Relaxed structures from a DFT study of a neutral N atom on C's site in H-covered diamond(110)

They can include metastable forms and reference structures, such as a clean host or a free molecule. Learned potentials proposed many of the starting structures, and made any amorphous part.

A slab (C191H48N, net moment 1 μB), relaxed in r2SCAN+rVV10 with the first 48 atoms held:
240
Lattice="10.0618 0 0 0 10.6722 0 0 0 22.5" pbc="T T F"
H 0 0.266 6
H 2.515 0.266 6
H 5.031 0.266 6
H 7.546 0.266 6
H 1.258 2.402 6
H 3.773 2.402 6
H 6.289 2.402 6
H 8.804 2.402 6
H 0 3.823 6
H 2.515 3.823 6
H 5.031 3.823 6
H 7.546 3.823 6
H 1.258 5.96 6
H 3.773 5.96 6
H 6.289 5.96 6
H 8.804 5.96 6
H 0 7.381 6
H 2.515 7.381 6
H 5.031 7.381 6
H 7.546 7.381 6
H 1.258 9.517 6
H 3.773 9.517 6
H 6.289 9.517 6
H 8.804 9.517 6
C 0 0.889 6.882
C 2.515 0.889 6.882
C 5.031 0.889 6.882
C 7.546 0.889 6.882
C 1.258 1.779 6.882
C 3.773 1.779 6.882
C 6.289 1.779 6.882
C 8.804 1.779 6.882
C 0 4.447 6.882
C 2.515 4.447 6.882
C 5.031 4.447 6.882
C 7.546 4.447 6.882
C 1.258 5.336 6.882
C 3.773 5.336 6.882
C 6.289 5.336 6.882
C 8.804 5.336 6.882
C 0 8.004 6.882
C 2.515 8.004 6.882
C 5.031 8.004 6.882
C 7.546 8.004 6.882
C 1.258 8.893 6.882
C 3.773 8.893 6.882
C 6.289 8.893 6.882
C 8.804 8.893 6.882
C 1.258 2.67 8.126
C 3.773 2.67 8.125
C 6.289 2.67 8.125
C 8.804 2.67 8.126
C 0 3.556 8.126
C 2.515 3.556 8.125
C 5.031 3.555 8.125
C 7.547 3.556 8.125
C 1.258 6.227 8.126
C 3.773 6.228 8.125
C 6.289 6.228 8.125
C 8.804 6.227 8.126
C 0 7.113 8.126
C 2.515 7.113 8.126
C 5.031 7.113 8.125
C 7.547 7.113 8.126
C 1.258 9.785 8.126
C 3.773 9.785 8.126
C 6.289 9.785 8.126
C 8.804 9.785 8.126
C 0 10.67 8.126
C 2.515 10.67 8.126
C 5.031 10.67 8.125
C 7.547 10.67 8.126
C 0 0.889 9.385
C 2.515 0.889 9.384
C 5.031 0.889 9.383
C 7.547 0.889 9.384
C 1.258 1.779 9.384
C 3.773 1.778 9.383
C 6.289 1.778 9.383
C 8.804 1.779 9.384
C 0 4.447 9.384
C 2.515 4.447 9.383
C 5.031 4.447 9.382
C 7.547 4.447 9.383
C 1.257 5.337 9.384
C 3.773 5.337 9.383
C 6.289 5.337 9.383
C 8.804 5.337 9.384
C 0 8.004 9.385
C 2.515 8.004 9.385
C 5.031 8.004 9.384
C 7.547 8.004 9.385
C 1.258 8.894 9.385
C 3.773 8.894 9.384
C 6.289 8.894 9.384
C 8.804 8.894 9.385
C 0 0 10.644
C 2.515 -0.001 10.642
C 5.031 -0.001 10.641
C 7.547 -0.001 10.642
C 1.257 2.668 10.642
C 3.773 2.668 10.639
C 6.289 2.668 10.639
C 8.805 2.668 10.642
C 0 3.558 10.642
C 2.515 3.558 10.64
C 5.031 3.557 10.638
C 7.547 3.558 10.64
C 1.257 6.226 10.643
C 3.773 6.227 10.64
C 6.289 6.227 10.64
C 8.805 6.226 10.643
C 0 7.116 10.644
C 2.515 7.115 10.643
C 5.031 7.116 10.641
C 7.547 7.115 10.643
C 1.258 9.782 10.644
C 3.773 9.782 10.642
C 6.289 9.782 10.642
C 8.804 9.782 10.644
C 0 0.889 11.902
C 2.515 0.889 11.9
C 5.031 0.888 11.898
C 7.547 0.889 11.9
C 1.257 1.778 11.901
C 3.773 1.777 11.895
C 6.289 1.777 11.895
C 8.805 1.778 11.901
C 0 4.447 11.901
C 2.515 4.447 11.898
C 5.031 4.45 11.892
C 7.547 4.447 11.898
C 1.257 5.337 11.901
C 3.772 5.337 11.897
C 6.289 5.337 11.897
C 8.805 5.337 11.901
C 0 8.005 11.903
C 2.516 8.004 11.902
C 5.031 8.005 11.9
C 7.546 8.004 11.902
C 1.258 8.894 11.904
C 3.773 8.894 11.901
C 6.289 8.894 11.901
C 8.804 8.894 11.904
C 3.771 2.667 13.148
C 6.291 2.667 13.148
C 5.031 3.553 13.144
C 0 0.002 13.163
C 2.517 0.002 13.16
C 7.545 0.002 13.16
C 1.257 2.667 13.159
C 8.805 2.667 13.159
C 0 3.558 13.16
C 2.514 3.558 13.154
C 7.548 3.558 13.154
C 1.257 6.225 13.16
C 3.775 6.225 13.155
C 6.287 6.225 13.155
C 8.804 6.225 13.16
C 0 7.117 13.162
C 2.515 7.115 13.162
C 5.031 7.117 13.158
C 7.547 7.115 13.162
C 1.258 9.783 13.163
C 3.773 9.781 13.16
C 6.289 9.781 13.16
C 8.804 9.783 13.163
C 5.031 10.671 13.156
C 0 0.894 14.425
C 2.516 0.894 14.423
C 5.031 0.888 14.416
C 7.546 0.894 14.423
C 1.259 1.778 14.422
C 3.78 1.775 14.409
C 6.282 1.776 14.409
C 8.802 1.778 14.422
C 0 4.448 14.422
C 2.515 4.45 14.414
C 5.031 4.459 14.383
C 7.546 4.45 14.414
C 1.257 5.334 14.421
C 3.771 5.333 14.418
C 6.291 5.333 14.419
C 8.805 5.334 14.421
C 0 8.007 14.426
C 2.517 8.005 14.425
C 5.031 8.007 14.421
C 7.545 8.005 14.425
C 1.259 8.891 14.426
C 3.773 8.89 14.422
C 6.289 8.89 14.422
C 8.803 8.891 14.426
C 3.778 2.687 15.626
C 6.284 2.687 15.626
N 5.031 3.543 15.59
C 2.528 3.551 15.648
C 7.534 3.551 15.648
C 5.031 7.095 15.65
C 1.265 2.685 15.656
C 8.797 2.685 15.656
C 0 3.542 15.658
C 1.259 6.239 15.656
C 3.779 6.237 15.653
C 6.283 6.237 15.653
C 8.803 6.239 15.656
C 0 7.094 15.656
C 2.519 7.09 15.656
C 7.543 7.09 15.656
C 1.26 9.804 15.658
C 3.774 9.801 15.653
C 6.287 9.801 15.653
C 8.802 9.804 15.658
C 0 10.657 15.658
C 2.519 10.659 15.657
C 5.031 10.655 15.652
C 7.542 10.659 15.657
H 5.031 4.076 16.502
H 0 0.58 16.574
H 2.526 0.58 16.576
H 5.031 0.572 16.576
H 7.536 0.58 16.576
H 1.271 2.095 16.575
H 8.791 2.095 16.575
H 3.861 2.151 16.577
H 6.201 2.151 16.577
H 0 4.136 16.574
H 2.545 4.132 16.573
H 7.516 4.132 16.573
H 1.26 5.644 16.573
H 3.794 5.646 16.581
H 6.268 5.646 16.581
H 8.802 5.644 16.573
H 0 7.687 16.574
H 2.525 7.68 16.576
H 5.031 7.68 16.573
H 7.537 7.68 16.576
H 1.263 9.211 16.575
H 3.777 9.21 16.572
H 6.285 9.21 16.572
H 8.799 9.211 16.575

A slab (C191H48N, net moment 1 μB), relaxed in r2SCAN+rVV10 with the first 48 atoms held:
240
Lattice="10.0618 0 0 0 10.6722 0 0 0 22.5" pbc="T T F"
H 0 0.266 6
H 2.515 0.266 6
H 5.031 0.266 6
H 7.546 0.266 6
H 1.258 2.402 6
H 3.773 2.402 6
H 6.289 2.402 6
H 8.804 2.402 6
H 0 3.823 6
H 2.515 3.823 6
H 5.031 3.823 6
H 7.546 3.823 6
H 1.258 5.96 6
H 3.773 5.96 6
H 6.289 5.96 6
H 8.804 5.96 6
H 0 7.381 6
H 2.515 7.381 6
H 5.031 7.381 6
H 7.546 7.381 6
H 1.258 9.517 6
H 3.773 9.517 6
H 6.289 9.517 6
H 8.804 9.517 6
C 0 0.889 6.882
C 2.515 0.889 6.882
C 5.031 0.889 6.882
C 7.546 0.889 6.882
C 1.258 1.779 6.882
C 3.773 1.779 6.882
C 6.289 1.779 6.882
C 8.804 1.779 6.882
C 0 4.447 6.882
C 2.515 4.447 6.882
C 5.031 4.447 6.882
C 7.546 4.447 6.882
C 1.258 5.336 6.882
C 3.773 5.336 6.882
C 6.289 5.336 6.882
C 8.804 5.336 6.882
C 0 8.004 6.882
C 2.515 8.004 6.882
C 5.031 8.004 6.882
C 7.546 8.004 6.882
C 1.258 8.893 6.882
C 3.773 8.893 6.882
C 6.289 8.893 6.882
C 8.804 8.893 6.882
C 1.258 2.67 8.126
C 3.773 2.67 8.125
C 6.289 2.67 8.125
C 8.804 2.669 8.126
C 0 3.556 8.125
C 2.515 3.556 8.125
C 5.031 3.555 8.126
C 7.547 3.556 8.125
C 1.257 6.227 8.126
C 3.773 6.227 8.125
C 6.289 6.228 8.125
C 8.804 6.228 8.126
C 0 7.113 8.126
C 2.515 7.113 8.126
C 5.031 7.113 8.125
C 7.547 7.113 8.126
C 1.258 9.785 8.126
C 3.773 9.784 8.125
C 6.289 9.785 8.125
C 8.804 9.785 8.126
C 0 10.671 8.126
C 2.515 10.671 8.126
C 5.031 10.67 8.125
C 7.546 10.67 8.126
C 0 0.889 9.385
C 2.515 0.889 9.385
C 5.031 0.889 9.384
C 7.546 0.889 9.385
C 1.258 1.779 9.384
C 3.773 1.778 9.383
C 6.289 1.778 9.383
C 8.804 1.779 9.384
C 0 4.447 9.384
C 2.515 4.447 9.383
C 5.031 4.448 9.384
C 7.547 4.447 9.383
C 1.257 5.337 9.384
C 3.773 5.336 9.383
C 6.289 5.337 9.383
C 8.804 5.337 9.384
C 0 8.004 9.385
C 2.515 8.004 9.384
C 5.031 8.005 9.384
C 7.546 8.004 9.384
C 1.258 8.894 9.385
C 3.773 8.894 9.384
C 6.289 8.894 9.384
C 8.804 8.894 9.385
C 0 0 10.644
C 2.516 0.001 10.643
C 5.031 0 10.642
C 7.546 0.001 10.643
C 1.257 2.667 10.642
C 3.773 2.668 10.641
C 6.289 2.668 10.641
C 8.805 2.668 10.642
C 0 3.558 10.642
C 2.515 3.557 10.641
C 5.031 3.554 10.64
C 7.547 3.557 10.641
C 1.257 6.226 10.642
C 3.773 6.227 10.64
C 6.289 6.227 10.64
C 8.804 6.226 10.642
C 0 7.116 10.643
C 2.515 7.116 10.642
C 5.031 7.116 10.641
C 7.547 7.115 10.642
C 1.258 9.783 10.644
C 3.773 9.783 10.643
C 6.289 9.783 10.643
C 8.804 9.783 10.644
C 0 0.888 11.902
C 2.515 0.89 11.903
C 5.031 0.888 11.901
C 7.547 0.89 11.903
C 1.258 1.778 11.901
C 3.776 1.779 11.898
C 6.287 1.779 11.898
C 8.805 1.779 11.901
C 0 4.446 11.9
C 2.513 4.447 11.897
C 7.548 4.447 11.898
C 5.031 4.453 11.897
C 1.256 5.337 11.899
C 3.771 5.336 11.896
C 6.291 5.336 11.896
C 8.805 5.337 11.899
C 0 8.005 11.902
C 2.517 8.004 11.901
C 5.031 8.005 11.899
C 7.545 8.003 11.901
C 1.258 8.894 11.903
C 3.773 8.894 11.902
C 6.289 8.894 11.902
C 8.804 8.894 11.903
C 5.031 3.549 13.136
C 0 0 13.162
C 2.516 0.001 13.161
C 5.031 0 13.16
C 7.546 0.001 13.161
C 1.256 2.665 13.159
C 3.769 2.668 13.16
C 6.293 2.668 13.16
C 8.806 2.665 13.159
C 0 3.558 13.158
C 2.513 3.558 13.154
C 7.549 3.558 13.154
C 1.257 6.225 13.158
C 3.778 6.224 13.152
C 6.284 6.224 13.152
C 8.805 6.225 13.158
C 0 7.118 13.16
C 2.513 7.116 13.161
C 5.031 7.119 13.158
C 7.548 7.116 13.161
C 1.258 9.782 13.162
C 3.773 9.782 13.16
C 6.289 9.782 13.16
C 8.803 9.782 13.162
C 0 0.891 14.423
C 2.515 0.893 14.422
C 5.031 0.891 14.421
C 7.547 0.892 14.422
C 1.258 1.776 14.422
C 3.774 1.775 14.419
C 6.288 1.775 14.419
C 8.804 1.776 14.422
C 0 4.447 14.42
C 2.516 4.443 14.416
N 5.031 4.449 14.401
C 7.546 4.443 14.416
C 1.257 5.337 14.419
C 3.76 5.342 14.413
C 6.302 5.342 14.413
C 8.805 5.337 14.419
C 0 8.007 14.424
C 2.517 8.006 14.422
C 5.031 8.007 14.421
C 7.545 8.006 14.422
C 1.258 8.891 14.424
C 3.773 8.891 14.423
C 6.289 8.891 14.422
C 8.803 8.891 14.424
C 3.776 2.7 15.635
C 6.286 2.7 15.635
C 5.031 3.55 15.627
C 2.518 7.089 15.648
C 5.031 7.094 15.649
C 7.544 7.089 15.648
C 1.258 2.686 15.653
C 8.804 2.686 15.653
C 0 3.541 15.654
C 2.515 3.544 15.651
C 7.547 3.544 15.651
C 1.258 6.24 15.653
C 3.782 6.233 15.65
C 6.28 6.233 15.65
C 8.804 6.24 15.653
C 0 7.096 15.654
C 1.259 9.801 15.657
C 3.774 9.801 15.655
C 6.288 9.801 15.654
C 8.802 9.801 15.657
C 0 10.654 15.657
C 2.518 10.657 15.656
C 5.031 10.655 15.654
C 7.544 10.657 15.655
H 5.031 4.193 16.506
H 0 0.575 16.575
H 2.521 0.577 16.575
H 5.031 0.572 16.576
H 7.54 0.577 16.575
H 1.263 2.098 16.573
H 3.819 2.132 16.568
H 6.243 2.133 16.568
H 8.799 2.097 16.573
H -0.001 4.133 16.573
H 2.518 4.135 16.571
H 7.545 4.134 16.571
H 1.258 5.648 16.572
H 3.773 5.644 16.571
H 6.288 5.644 16.571
H 8.804 5.648 16.572
H 0 7.686 16.574
H 2.535 7.672 16.572
H 5.031 7.674 16.574
H 7.527 7.672 16.572
H 1.263 9.21 16.576
H 3.775 9.212 16.575
H 6.287 9.211 16.575
H 8.799 9.209 16.576

A slab (C191H48N, net moment 1 μB), relaxed in r2SCAN+rVV10 with the first 48 atoms held:
240
Lattice="10.0618 0 0 0 10.6722 0 0 0 22.5" pbc="T T F"
H 0 0.266 6
H 2.515 0.266 6
H 5.031 0.266 6
H 7.546 0.266 6
H 1.258 2.402 6
H 3.773 2.402 6
H 6.289 2.402 6
H 8.804 2.402 6
H 0 3.823 6
H 2.515 3.823 6
H 5.031 3.823 6
H 7.546 3.823 6
H 1.258 5.96 6
H 3.773 5.96 6
H 6.289 5.96 6
H 8.804 5.96 6
H 0 7.381 6
H 2.515 7.381 6
H 5.031 7.381 6
H 7.546 7.381 6
H 1.258 9.517 6
H 3.773 9.517 6
H 6.289 9.517 6
H 8.804 9.517 6
C 0 0.889 6.882
C 2.515 0.889 6.882
C 5.031 0.889 6.882
C 7.546 0.889 6.882
C 1.258 1.779 6.882
C 3.773 1.779 6.882
C 6.289 1.779 6.882
C 8.804 1.779 6.882
C 0 4.447 6.882
C 2.515 4.447 6.882
C 5.031 4.447 6.882
C 7.546 4.447 6.882
C 1.258 5.336 6.882
C 3.773 5.336 6.882
C 6.289 5.336 6.882
C 8.804 5.336 6.882
C 0 8.004 6.882
C 2.515 8.004 6.882
C 5.031 8.004 6.882
C 7.546 8.004 6.882
C 1.258 8.893 6.882
C 3.773 8.893 6.882
C 6.289 8.893 6.882
C 8.804 8.893 6.882
C 1.258 2.669 8.126
C 3.773 2.67 8.126
C 6.289 2.67 8.126
C 8.804 2.669 8.126
C 0 3.555 8.126
C 2.515 3.555 8.126
C 5.031 3.555 8.124
C 7.547 3.555 8.126
C 1.258 6.227 8.125
C 3.773 6.228 8.124
C 6.289 6.228 8.124
C 8.804 6.227 8.125
C 0 7.113 8.125
C 2.515 7.113 8.125
C 5.031 7.113 8.124
C 7.547 7.113 8.125
C 1.258 9.785 8.126
C 3.773 9.785 8.126
C 6.289 9.785 8.126
C 8.804 9.785 8.126
C 0 10.671 8.126
C 2.516 10.671 8.126
C 5.031 10.671 8.126
C 7.546 10.671 8.126
C 0 0.889 9.385
C 2.516 0.889 9.386
C 5.031 0.89 9.387
C 7.546 0.889 9.386
C 1.258 1.778 9.385
C 3.773 1.778 9.387
C 6.289 1.778 9.387
C 8.804 1.778 9.385
C 0 4.445 9.384
C 2.515 4.445 9.384
C 5.031 4.446 9.379
C 7.546 4.445 9.384
C 1.258 5.335 9.384
C 3.773 5.336 9.38
C 6.289 5.336 9.38
C 8.804 5.335 9.384
C 0 8.004 9.384
C 2.515 8.005 9.383
C 5.031 8.005 9.382
C 7.547 8.005 9.383
C 1.258 8.895 9.384
C 3.773 8.895 9.384
C 6.289 8.895 9.384
C 8.804 8.895 9.384
C 0 0.001 10.643
C 2.517 0.002 10.645
C 5.031 0.002 10.646
C 7.545 0.002 10.645
C 1.258 2.666 10.644
C 3.774 2.668 10.646
C 6.288 2.668 10.646
C 8.804 2.666 10.644
C 0 3.555 10.643
C 2.516 3.555 10.643
C 5.031 3.557 10.635
C 7.546 3.555 10.643
C 1.258 6.224 10.641
C 3.772 6.226 10.634
C 6.29 6.226 10.634
C 8.804 6.224 10.641
C 0 7.113 10.641
C 2.515 7.115 10.638
C 5.031 7.116 10.637
C 7.547 7.115 10.638
C 1.258 9.784 10.643
C 3.773 9.785 10.643
C 6.289 9.785 10.643
C 8.804 9.784 10.643
C 0 0.887 11.904
C 2.518 0.891 11.908
C 5.031 0.891 11.909
C 7.544 0.891 11.908
C 1.259 1.777 11.904
C 3.779 1.783 11.914
C 6.283 1.783 11.914
C 8.803 1.777 11.904
C 0 4.443 11.9
C 2.516 4.443 11.899
C 5.031 4.448 11.88
C 7.545 4.443 11.899
C 1.258 5.332 11.899
C 3.772 5.337 11.887
C 6.29 5.337 11.887
C 8.803 5.332 11.899
C 0 8.001 11.899
C 2.514 8.006 11.896
C 5.031 8.007 11.894
C 7.548 8.006 11.896
C 1.257 8.893 11.899
C 3.773 8.895 11.899
C 6.289 8.895 11.899
C 8.805 8.893 11.899
C 3.769 6.232 13.136
C 6.292 6.232 13.136
C 2.514 7.115 13.148
C 5.031 7.119 13.145
C 7.547 7.115 13.148
C 2.517 -0.001 13.164
C 5.031 0 13.166
C 7.545 -0.001 13.164
C 1.259 2.663 13.163
C 3.78 2.678 13.185
C 6.282 2.678 13.185
C 8.803 2.663 13.163
C 0 3.554 13.159
C 2.519 3.553 13.163
C 5.031 3.587 13.154
C 7.543 3.553 13.163
C 1.261 6.219 13.154
C 8.801 6.219 13.154
C 0 7.106 13.155
C 1.258 9.778 13.159
C 3.774 9.781 13.161
C 6.288 9.781 13.161
C 8.803 9.778 13.159
C 0 10.669 13.162
N 5.031 4.515 14.305
C 0 0.888 14.426
C 2.516 0.887 14.429
C 5.031 0.888 14.434
C 7.546 0.887 14.429
C 1.259 1.773 14.427
C 8.803 1.773 14.427
C 0 4.445 14.415
C 2.54 4.436 14.419
C 7.522 4.436 14.419
C 1.268 5.326 14.416
C 3.799 5.329 14.377
C 6.263 5.329 14.377
C 8.794 5.326 14.416
C 0 7.993 14.413
C 2.519 7.995 14.415
C 5.031 8 14.412
C 7.543 7.995 14.415
C 1.257 8.876 14.415
C 3.774 8.883 14.418
C 6.288 8.883 14.418
C 8.805 8.876 14.415
C 3.783 1.777 14.452
C 6.279 1.777 14.452
C 0 3.543 15.647
C 1.262 6.231 15.646
C 3.795 6.211 15.624
C 6.267 6.211 15.624
C 8.8 6.231 15.646
C 0 7.084 15.645
C 2.529 7.068 15.64
C 5.031 7.08 15.635
C 7.533 7.068 15.64
C 1.255 9.778 15.644
C 8.807 9.778 15.644
C 0 10.637 15.65
C 1.257 2.695 15.653
C 8.804 2.695 15.653
C 2.53 3.541 15.666
C 7.532 3.541 15.666
C 3.773 9.787 15.653
C 6.289 9.787 15.653
C 2.507 10.629 15.651
C 5.031 10.644 15.661
C 7.554 10.629 15.651
C 3.733 2.598 15.76
C 6.329 2.598 15.76
C 5.031 3.164 16.21
H 3.821 5.577 16.515
H 6.241 5.577 16.515
H 2.484 0.529 16.579
H 7.578 0.529 16.579
H 0 0.555 16.571
H 5.031 0.575 16.574
H 3.44 1.907 16.556
H 6.622 1.907 16.556
H 1.253 2.101 16.571
H 8.809 2.101 16.571
H 0 4.143 16.56
H 2.512 4.147 16.575
H 7.55 4.147 16.575
H 1.259 5.633 16.561
H 8.803 5.633 16.561
H 0 7.68 16.561
H 2.55 7.657 16.56
H 5.031 7.665 16.558
H 7.512 7.657 16.56
H 1.255 9.179 16.559
H 3.772 9.186 16.566
H 6.289 9.186 16.566
H 8.807 9.179 16.559
H 5.031 3.73 17.14

A slab (C191H48N, net moment 1 μB), relaxed in r2SCAN+rVV10 with the first 48 atoms held:
240
Lattice="10.0618 0 0 0 10.6722 0 0 0 22.5" pbc="T T F"
H 0 0.266 6
H 2.515 0.266 6
H 5.031 0.266 6
H 7.546 0.266 6
H 1.258 2.402 6
H 3.773 2.402 6
H 6.289 2.402 6
H 8.804 2.402 6
H 0 3.823 6
H 2.515 3.823 6
H 5.031 3.823 6
H 7.546 3.823 6
H 1.258 5.96 6
H 3.773 5.96 6
H 6.289 5.96 6
H 8.804 5.96 6
H 0 7.381 6
H 2.515 7.381 6
H 5.031 7.381 6
H 7.546 7.381 6
H 1.258 9.517 6
H 3.773 9.517 6
H 6.289 9.517 6
H 8.804 9.517 6
C 0 0.889 6.882
C 2.515 0.889 6.882
C 5.031 0.889 6.882
C 7.546 0.889 6.882
C 1.258 1.779 6.882
C 3.773 1.779 6.882
C 6.289 1.779 6.882
C 8.804 1.779 6.882
C 0 4.447 6.882
C 2.515 4.447 6.882
C 5.031 4.447 6.882
C 7.546 4.447 6.882
C 1.258 5.336 6.882
C 3.773 5.336 6.882
C 6.289 5.336 6.882
C 8.804 5.336 6.882
C 0 8.004 6.882
C 2.515 8.004 6.882
C 5.031 8.004 6.882
C 7.546 8.004 6.882
C 1.258 8.893 6.882
C 3.773 8.893 6.882
C 6.289 8.893 6.882
C 8.804 8.893 6.882
C 1.258 2.67 8.126
C 3.773 2.67 8.126
C 6.289 2.67 8.126
C 8.804 2.67 8.126
C 0 3.556 8.126
C 2.515 3.556 8.125
C 5.031 3.555 8.127
C 7.547 3.556 8.125
C 1.258 6.227 8.126
C 3.773 6.228 8.125
C 6.289 6.228 8.125
C 8.804 6.227 8.126
C 0 7.114 8.126
C 2.515 7.113 8.126
C 5.031 7.113 8.126
C 7.546 7.113 8.126
C 1.258 9.784 8.126
C 3.773 9.784 8.126
C 6.289 9.784 8.126
C 8.804 9.784 8.126
C 0 10.67 8.126
C 2.516 10.67 8.126
C 5.031 10.67 8.125
C 7.546 10.67 8.126
C 0 0.889 9.385
C 2.515 0.889 9.384
C 5.031 0.889 9.384
C 7.547 0.889 9.384
C 1.257 1.779 9.384
C 3.773 1.778 9.383
C 6.289 1.778 9.383
C 8.804 1.779 9.384
C 0 4.447 9.384
C 2.515 4.447 9.383
C 5.031 4.45 9.385
C 7.547 4.447 9.383
C 1.257 5.337 9.384
C 3.773 5.337 9.384
C 6.289 5.337 9.384
C 8.805 5.337 9.384
C 0 8.004 9.385
C 2.516 8.003 9.385
C 5.031 8.004 9.384
C 7.546 8.003 9.385
C 1.258 8.894 9.386
C 3.773 8.894 9.385
C 6.289 8.894 9.385
C 8.804 8.894 9.386
C 0 0 10.643
C 2.517 0.001 10.642
C 5.031 0 10.641
C 7.545 0.001 10.643
C 1.257 2.668 10.642
C 3.771 2.668 10.64
C 6.291 2.668 10.64
C 8.805 2.668 10.642
C 0 3.558 10.642
C 2.514 3.558 10.641
C 5.031 3.551 10.643
C 7.548 3.558 10.641
C 1.258 6.225 10.642
C 3.776 6.225 10.641
C 6.286 6.225 10.641
C 8.804 6.225 10.642
C 0 7.116 10.643
C 2.515 7.114 10.644
C 5.031 7.116 10.643
C 7.546 7.114 10.644
C 1.258 9.783 10.644
C 3.773 9.783 10.643
C 6.289 9.783 10.643
C 8.804 9.783 10.644
C 0 0.888 11.901
C 2.514 0.89 11.903
C 5.031 0.886 11.901
C 7.548 0.89 11.903
C 1.257 1.779 11.9
C 3.779 1.78 11.896
C 6.283 1.78 11.896
C 8.805 1.779 11.9
C 0 4.447 11.9
C 2.513 4.447 11.898
C 7.548 4.447 11.898
C 5.031 4.455 11.887
C 1.256 5.338 11.901
C 3.77 5.335 11.906
C 6.292 5.335 11.906
C 8.806 5.338 11.901
C 0 8.005 11.902
C 2.516 8.004 11.901
C 5.031 8.005 11.9
C 7.546 8.004 11.901
C 1.258 8.894 11.902
C 3.773 8.894 11.901
C 6.289 8.894 11.901
C 8.804 8.894 11.902
C 0 0.001 13.16
C 2.516 0.001 13.159
C 5.031 -0.001 13.159
C 7.546 0.001 13.159
C 1.258 2.664 13.159
C 3.76 2.658 13.157
C 6.302 2.658 13.157
C 8.804 2.664 13.159
C 0 3.561 13.159
C 2.517 3.565 13.158
N 5.031 3.559 13.154
C 7.545 3.565 13.158
C 1.257 6.226 13.159
C 3.773 6.228 13.158
C 6.289 6.228 13.158
C 8.805 6.226 13.16
C 0 7.117 13.16
C 2.514 7.117 13.159
C 5.031 7.118 13.159
C 7.548 7.117 13.159
C 1.258 9.782 13.16
C 3.773 9.781 13.159
C 6.289 9.781 13.159
C 8.804 9.782 13.16
C 0 0.892 14.421
C 2.514 0.894 14.417
C 5.031 0.89 14.419
C 7.548 0.894 14.417
C 1.257 1.777 14.421
C 3.779 1.778 14.422
C 6.283 1.778 14.422
C 8.805 1.777 14.421
C 0 4.449 14.421
C 2.513 4.449 14.421
C 7.548 4.449 14.421
C 5.031 4.46 14.429
C 1.256 5.335 14.42
C 3.769 5.332 14.412
C 6.293 5.332 14.412
C 8.806 5.335 14.42
C 0 8.008 14.422
C 2.516 8.007 14.422
C 5.031 8.008 14.421
C 7.546 8.007 14.422
C 1.258 8.891 14.422
C 3.773 8.891 14.421
C 6.289 8.891 14.421
C 8.803 8.891 14.422
C 3.772 2.688 15.649
C 6.29 2.688 15.649
C 5.031 3.535 15.64
C 1.258 2.686 15.653
C 8.804 2.686 15.653
C 0 3.54 15.653
C 2.515 3.54 15.652
C 7.547 3.54 15.652
C 1.258 6.242 15.653
C 3.777 6.239 15.651
C 6.285 6.239 15.651
C 8.804 6.242 15.653
C 0 7.097 15.653
C 2.517 7.093 15.65
C 5.031 7.095 15.65
C 7.545 7.093 15.65
C 1.259 9.803 15.652
C 3.774 9.802 15.652
C 6.288 9.802 15.652
C 8.803 9.803 15.652
C 0 10.656 15.654
C 2.518 10.658 15.652
C 5.031 10.656 15.653
C 7.544 10.658 15.652
H 5.031 4.148 16.543
H 0 0.576 16.572
H 2.518 0.578 16.57
H 5.031 0.575 16.572
H 7.544 0.578 16.57
H 1.259 2.094 16.571
H 3.782 2.097 16.567
H 6.28 2.097 16.567
H 8.803 2.094 16.571
H 0 4.132 16.571
H 2.517 4.132 16.571
H 7.545 4.132 16.571
H 1.258 5.65 16.571
H 3.775 5.647 16.569
H 6.287 5.647 16.569
H 8.804 5.65 16.571
H 0 7.688 16.572
H 2.525 7.681 16.571
H 5.031 7.682 16.572
H 7.537 7.681 16.571
H 1.264 9.213 16.572
H 3.774 9.213 16.572
H 6.288 9.213 16.572
H 8.798 9.213 16.572
